{"formula": "Au8In3", "sg": "C2/m, no. 12", "case": "Sn_In (next to 11 Au and 1 In), substitution level 1/9", "xc": "r2SCAN", "substitution energy [eV]": 0.57}
{"formula": "YNiAu", "sg": "P21/c", "case": "In substituting for Au, 1 in 8", "xc": "LDA", "remark": "doubtful: it includes the strain energy of another functional's geometry", "substitution energy [eV]": 0.44}
{"formula": "ordered Ta0.25Nb1.75N", "sg": "P3m1, no. 156", "case": "C_N (site 2 of 4), substitution level 1/16", "xc": "PBEsol", "substitution energy [eV]": 0.87}
{"formula": "ScPdGa4", "sg": "P21/m, no. 11", "case": "Ge_Ga (5-fold site), substitution level 1/16", "xc": "r2SCAN+SOC", "remark": "doubtful: it includes the strain energy of another functional's geometry", "substitution energy [eV]": 0.56}